Calculated properties

## O interstitial in an amorphous In-Ga mixed oxide (In:Ga = 1:5 by moles of metal), at a site where it rests at charge 0 as a peroxide ion, with O bonded to Ga at 1.87 Å, Ga at 2.12 Å, and O bonded to Ga at 1.89 Å, Fermi level at the conduction band minimum, against ½O2
DD-PBE0 results
remark: a learned potential made the glass; not checked against measurements, and a related check on crystals missed; a single hole may be bound too weakly; one site in one model; includes a lasting rearrangement of the glass
formation energy (charge -1): -0.58 eV